First-principles data

With PBEsol ΔSCF on r2SCAN+rVV10 geometries, we obtain for an O atom (in C3H9OSi; bonded to Si, and to Zr of the surface) of reacted SiMe3(OH) (split into C3H9OSi (on Zr) and H (on O)) on clean monoclinic ZrO2(-111) slab (surface concentration Γ = 0.75 nm⁻²) (remark: not checked against measurements; other products may be lower) a core-level O 1s binding-energy shift (relative to O bonded to H and Si in gaseous SiMe3(OH)) of -2.87 eV.

Calculations on N on O's site next to Zn on Sn's site in rutile SnO2 (space group P42/mnm) (charge +2, spin 1/2, about C1 symmetry, nucleus: Sn with 6 O at 2.02 to 2.14 Å, 3.18 Å from the atom with the most spin) with PBEsol on HSE06 geometries (remark: the isotropic part lacks core polarization) yield an isotropic ¹¹⁹Sn hyperfine coupling a of 50.7 MHz and an axial ¹¹⁹Sn hyperfine coupling b (A∥ = a + 2b) of 1.72 MHz.

With r2SCAN with semicore states, we obtain for the 24 Zn atoms in non-crystalline Ga-Zn oxide of metal composition Ga:Zn = 2:1 (defect-free, melt-quenched sample 6) (remark: such values missed their lab check; a learned potential made the glass) a mean size of the quadrupole coupling C_Q of ⁶⁷Zn (over all) of 25.8 MHz, a mean size of the quadrupole coupling C_Q of ⁶⁷Zn (over the 20 bonded to 4 O) of 24.2 MHz and a mean size of the quadrupole coupling C_Q of ⁶⁷Zn (over the 3 bonded to 5 O) of 24.0 MHz.

With HSE, we obtain for N_O point defect close to the interface of amorphous HfO2 on amorphous InGaZn4O7 (mixed Hf/In/Zn coordination (1/1/2), 0.8 Å inside a-InGaZn4O7 from interface 2) (remark: one site in one model; includes a wider rearrangement of the stack; not converged with the cell's size; this method missed its lab check) a transition level above valence band of amorphous InGaZn4O7 (+5/+4) of 1.25 eV, a transition level below conduction band of amorphous InGaZn4O7 (+5/+4) of 1.23 eV, a transition level above valence band of amorphous HfO2 (+5/+4) of 1.27 eV and a transition level below conduction band of amorphous HfO2 (+5/+4) of 4.29 eV.

Calculations on initially bare Cu2O(111), after replacing 4.8 O per nm² by 2 Cl each (lateral cell area of 1.24 nm²) with r2SCAN+rVV10 (remark: a rebuilt layer, which a real surface needn't reach) yield a mean Bader charge before the modification (lifted surface Cu bonded to 2 Cl of the added atoms) of 0.64 e and a mean Bader charge after the modification (lifted surface Cu bonded to 2 Cl of the added atoms) of 0.53 e.

Calculations on Cl substituting for Si at the coincidence interface of Si-terminated NiSi2(111) with N-terminated TiN(111) (substituting for Si 1.1 Å from the interface plane, one solute atom per 0.88 nm², matched at 7:12 surface cells, rotated by 10.9°, TiN strained by -2.8% and -2.8%) with r²SCAN (remark: not checked against measurements; an idealized interface, with no sites tried inside the TiN) yield a segregation energy from a substitutional site in bulk NiSi2 (negative if bound) of -1.15 eV.

With PBEsol ΔSCF on r2SCAN geometries, we obtain for an added C atom (bonded to 4 W at 1.92 to 2.17 Å; in the electrode's outer plane that the polarization points towards) at C on O's site (in the electrode's outer plane that the polarization points towards) in a stack of slab of orthorhombic Hf0.5Zr0.5O2 between the (001) faces of two tungsten electrodes, with a further 6.0 O atoms per square nanometre (remark: atoms' shifts narrowly missed their lab check; one small model of the interface; the stack has a lower, rebuilt form; atoms move off their sites; the oxide's binding energies are probably too high) a core-level C 1s binding energy (from the Fermi level, calibrated to one measured line) of 283.08 eV.

Calculations on the reaction Ir(C2H4)2(acac)* → Ir(C2H4)2* + acac* on Ir(111) precovered with 7.4 Si per nm² (1.61 nm² cell, acac: acetylacetonate) with r2SCAN+rVV10//rev-vdW-DF2 (remark: the same calculation in rev-vdW-DF2 missed its lab check on clean surfaces' barriers; the clean surface's value is doubtful) yield an energy of the transition state less that on the clean surface, both relative to the gas of -0.97 eV.

Calculations on the reaction Pb(NH3)* + 2 F* → Pb vacancy + PbF2(NH3)(g) at a top Pb atom (originally bonded to 7 F) on PbF2(111) in the β phase (lateral cell area of 1.35 nm²) with rev-vdW-DF2//r2SCAN+rVV10 (remark: not checked against measurements; the vacancy's form may be peculiar to r2SCAN+rVV10) yield a desorption energy of the etch product of 2.99 eV.

Calculations on an O atom (bonded to 1 In and 2 Ga at 1.86 to 2.15 Å) (the lower in coupling of 2 such) in non-crystalline In-Ga oxide of metal composition In:Ga = 1:1 (defect-free, melt-quenched sample 6) with LAK on r2SCAN geometries (remark: such values missed their lab check; a learned potential made the glass) yield a quadrupole coupling C_Q of ¹⁷O of 4.02 MHz.

With G0W0@ωB97X-D3(BJ)//ωB97X-D3(BJ), we obtain for gaseous SiFBrI2 (name: bromofluorodiiodosilane) a binding energy of occupied level 1 (counted from the highest, with levels of like energy grouped) of 10.1 eV, a binding energy of occupied level 2 (counted from the highest, with levels of like energy grouped) of 10.3 eV, a binding energy of occupied level 3 (counted from the highest, with levels of like energy grouped) of 10.6 eV, a binding energy of occupied level 4 (counted from the highest, with levels of like energy grouped) of 10.9 eV, a binding energy of occupied level 5 (counted from the highest, with levels of like energy grouped) of 11.3 eV and a binding energy of occupied level 6 (counted from the highest, with levels of like energy grouped) of 11.8 eV.

Calculations on the reaction Ta-O + CH3OH → Ta-OCH3 + H-O of one molecule with one Ta-O bond in amorphous-phase Ta2O5 (scission of a representative 1.84 Å bond, with 6 O around the attacked tantalum and 2 Ta subtending 145° at the leaving oxygen) with transition-state theory on r2SCAN+rVV10 (remark: not checked against measurements; a learned potential made the glass; other bonds change too; includes the molecule's move from another atom, where it may react more easily; rough, as the saddle's unstable mode wasn't resolved; the attacked bond doesn't fully break; a higher saddle may lie on the way; the search may have missed a lower form; no tunnelling or back reaction) yield a log10 of the prefactor in s⁻¹ (including the zero-point term, 25 °C) of 12.5, a log10 of the prefactor in s⁻¹ (including the zero-point term, 400 °C) of 12.5 and a log10 of the prefactor in s⁻¹ (including the zero-point term, 900 °C) of 12.5.

With r2SCAN on HSE06 geometries, we obtain for Cr on Ge's site in diamond-cubic Ge (space group Fd-3m) (at the measured lattice, charge 0, spin 1, about Td symmetry, nucleus: Ge with 4 Ge at 2.44 to 2.45 Å, 4.01 Å from the atom with the most spin, mean of 12 alike) (remark: may be spin-contaminated) a net spin on the atom (in its Voronoi cell) of -0.011 electrons.

With r2SCAN+rVV10, we obtain for the reaction Y* + 3 HCl(g) + CH3CN(g) → Y vacancy holding 3 H + YCl3(CH3CN)(g) at a top Y atom (originally bonded to 5 O) on bare bixbyite Y2O3(111) (1.94 nm² cell) (remark: not checked against measurements) an overall reaction energy per atom removed of -1.57 eV.

With RPBE//rev-vdW-DF2, we obtain for the reaction Ru(tmm)(CO)3* → Ru(CH2C(CH)CH2)(CO)3* + H* on Ru(10-15) precovered with 8.9 O per nm² (1.69 nm² cell, tmm: trimethylenemethane) (remark: the layer has a lower arrangement that the search missed; the layer rearranges into a higher form than its reference, and a lower one may exist; the search may have missed a lower arrangement of the layer; the barrier may be too low, as DFT didn't follow the whole path) an energy of the transition state relative to the gas-phase reactant of 1.28 eV and an energy of the transition state less that on the clean surface, both relative to the gas of 2.67 eV.

Calculations on a N-for-C substitution complexed with a Mg-for-Si substitution in 4H-silicon carbide (space group P63mc) (4H polytype, charge 0, spin 1/2, on the hexagonal site of C and the quasi-cubic site of Si, about C1 symmetry, nucleus: C with 4 Si at 1.88 to 1.90 Å, 2.88 Å from the atom with the most spin, the lower in isotropic coupling's size of 2 such) with HSE yield a principal ¹³C hyperfine value (smallest in size) of 6.01 MHz, a principal ¹³C hyperfine value (middle in size) of 6.18 MHz, a principal ¹³C hyperfine value (largest in size) of 25.9 MHz and a core-polarization part of the isotropic ¹³C hyperfine coupling of -7.13 MHz.

Calculations on interstitial O near the interface of amorphous HfO2 on amorphous SiO2 (5.3 Å into the amorphous HfO2 from interface 1, bonded to 2 O at charge +2, bonded to 3 Hf at charge -2) with TASK (remark: one site in one model; shallow levels aren't counted; the defect moves or rebonds away from this site) yield a stable charge with the Fermi level at the VBM of amorphous HfO2 of 2 e and a stable charge with the Fermi level at the CBM of amorphous HfO2 of -2 e.

Calculations on a Cr-for-Ga substitution in 3C-gallium phosphide (charge 0, spin 3/2, about C3v symmetry, nucleus: Ga with 4 P at 2.35 to 2.36 Å, 3.96 Å from the atom with the most spin, mean of 3 alike) with PBEsol on HSE06 geometries (remark: the isotropic part lacks core polarization) yield an isotropic ⁶⁹Ga hyperfine coupling a of 54.0 MHz and an axial ⁶⁹Ga hyperfine coupling b (A∥ = a + 2b) of 2.05 MHz.

Calculations on the reaction Si-C + CH3OH → Si-OCH3 + H-C of one molecule with one Si-C bond in a-SiBCN (8 at.% H, Si28B24N54C8H10 supercell) (scission of one 1.93 Å bond chosen for its low-lying transition state, with 3 N and 1 C around the attacked silicon and 2 B and 2 Si around the leaving carbon, whose other bonds lie 95°, 112° and 129° from it) with transition-state theory on r2SCAN+rVV10 (remark: not checked against measurements; the glass is a bond-switching model; this glass's gap and easiest reactions may be those of defects; no tunnelling or back reaction) yield a log10 of the rate constant in s⁻¹ (once the molecule is beside the bond, 400 °C) of 4.6, a log10 of the rate per bond in s⁻¹ (in equilibrium with the gas at 1 bar, 400 °C) of -3.5, a log10 of the rate constant in s⁻¹ (once the molecule is beside the bond, 900 °C) of 8.4 and a log10 of the rate per bond in s⁻¹ (in equilibrium with the gas at 1 bar, 900 °C) of -0.5.

With DD-PBE0 on HSE06 geometries, we obtain for an In-for-Ga substitution complexed with a F-for-N substitution in wurtzite gallium nitride (charge +1, spin 1/2, about Cs symmetry, nucleus: In with 3 N at 2.12 Å, part of the defect and with the most spin) (remark: this charge is never the stable one; the isotropic part lacks core polarization) an isotropic ¹¹⁵In hyperfine coupling a of 3306 MHz and an axial ¹¹⁵In hyperfine coupling b (A∥ = a + 2b) of 117 MHz.

With HSE, we obtain for the hydrogen interstitial (H_i) in the vicinity of the bixbyite In2O3(001)–amorphous Al2O3 interface (bixbyite In2O3, d = 7.3 Å from interface 1, coordinated by 1 O for q = +1 and by 2 In for q = -1) (remark: one site in one model; one charge is only metastable; its depth differs with its charge; this method missed its lab check) a transition level above valence band of bixbyite In2O3 (+1/0) of 5.33 eV, a transition level below conduction band of bixbyite In2O3 (+1/0) of -2.72 eV, a transition level above valence band of amorphous Al2O3 (+1/0) of 5.42 eV, a transition level below conduction band of amorphous Al2O3 (+1/0) of 0.02 eV, a transition level above valence band of bixbyite In2O3 (+1/-1) of 3.79 eV and a transition level below conduction band of bixbyite In2O3 (+1/-1) of -1.19 eV.

With r2SCAN+rVV10, we obtain for antipolar Pbca-HfO2 with 6.25% of the host cations replaced by yttrium and 6.25% by niobium (lattice-matched to the polar phase's (001) plane under -2% biaxial strain, own minimum-energy orientation, cation disorder from a single Hf28Y2Nb2O64 SQS) an effective coordination number of Y of 6.8, a mean bond length of Y of 2.260 Å, an effective coordination number of Hf of 6.8, a mean bond length of Hf of 2.134 Å, an effective coordination number of Nb of 6.7 and a mean bond length of Nb of 2.052 Å.

With r2SCAN with semicore states, we obtain for a Zn atom (bonded to 4 O at 1.91 to 2.08 Å) (the higher in coupling of 2 such) in non-crystalline Ga-Zn oxide of metal composition Ga:Zn = 1:1 (defect-free, melt-quenched sample 8) (remark: such values missed their lab check; a learned potential made the glass) a quadrupole coupling C_Q of ⁶⁷Zn of 25.7 MHz.

Calculations on a Si-for-Hf substitution complexed with a Mg-for-Hf substitution in monoclinic hafnium oxide (charge -1, spin 1/2, about C1 symmetry, nucleus: O with 1 Si at 1.72 Å and 1 Hf at 2.20 Å, with the most spin) with HSE (remark: this charge is never the stable one) yield a principal ¹⁷O hyperfine value (smallest in size) of 18.6 MHz, a principal ¹⁷O hyperfine value (middle in size) of 19.1 MHz, a principal ¹⁷O hyperfine value (largest in size) of -244 MHz and a core-polarization part of the isotropic ¹⁷O hyperfine coupling of 75.0 MHz.